First-principles data

| compound | system | functional | remark | total electron-impact ionization cross section at 50 eV [Å²] | total electron-impact ionization cross section at 70 eV [Å²] | total electron-impact ionization cross section at 100 eV [Å²] | total electron-impact ionization cross section at 200 eV [Å²] | total electron-impact ionization cross section at 500 eV [Å²] | total electron-impact ionization cross section at 1000 eV [Å²] |
|---|---|---|---|---|---|---|---|---|---|
| gaseous InH(OH2) | name: aquahydridoindium | binary-encounter-Bethe (BEB) theory on Hartree-Fock orbitals with an ωB97M-V threshold | not checked against measurements | 7.19 | 7.43 | 7.18 | 5.83 | 3.58 | 2.23 |
| gaseous ZnEt2(NHMe2) | name: (dimethylamine)diethylzinc | binary-encounter-Bethe (BEB) theory on Hartree-Fock orbitals with an ωB97M-V threshold | not checked against measurements | 20.9 | 22.3 | 21.9 | 17.7 | 10.7 | 6.61 |
| gaseous Cu(PF3) | name: (trifluorophosphine)copper | binary-encounter-Bethe (BEB) theory on Hartree-Fock orbitals with an ωB97M-V threshold | not checked against measurements; Hartree-Fock's electronic state may differ from DFT's | 7.02 | 7.88 | 8.24 | 7.58 | 5.22 | 3.42 |
| gaseous Rh(Me-amd)(C2H4)2 | name: (N,N'-dimethylacetamidinato)bis(ethylene)rhodium | binary-encounter-Bethe (BEB) theory on Hartree-Fock orbitals with an ωB97M-V threshold | not checked against measurements; Hartree-Fock's electronic state may differ from DFT's | 28.6 | 30.5 | 29.9 | 24.1 | 14.3 | 8.70 |
| gaseous Fe(chd)(CO)2 | name: dicarbonyl(1,3-cyclohexadiene)iron | binary-encounter-Bethe (BEB) theory on Hartree-Fock orbitals with an ωB97M-V threshold | not checked against measurements; its ionization threshold is unsure; Hartree-Fock's electronic state may differ from DFT's; a ground state's spin is unsure | 19.2 | 21.1 | 21.3 | 18.0 | 11.1 | 6.89 |
| gaseous Mo(CO)(N2) | name: carbonyl(dinitrogen)molybdenum | binary-encounter-Bethe (BEB) theory on Hartree-Fock orbitals with an ωB97M-V threshold | not checked against measurements; Hartree-Fock's electronic state may differ from DFT's; a ground state's spin is unsure | 10.3 | 11.0 | 10.9 | 8.96 | 5.44 | 3.34 |
| gaseous BCl2(AsH3) | name: (arsine)dichloroboron | binary-encounter-Bethe (BEB) theory on Hartree-Fock orbitals with an ωB97M-V threshold | not checked against measurements | 13.1 | 13.4 | 12.7 | 9.57 | 5.39 | 3.21 |
| gaseous Al(nPr)Cl | name: chloro(propyl)aluminium | binary-encounter-Bethe (BEB) theory on Hartree-Fock orbitals with an ωB97M-V threshold | not checked against measurements | 14.0 | 14.5 | 13.8 | 10.6 | 6.04 | 3.62 |